At the LDA level, the ordered ZrSi0.5Ge0.5 (010) surface (space group P21/m) (7.7-Å-thick slab) shows a DOS near EF (about ±0.2 eV) of 0.521 states/eV per atom.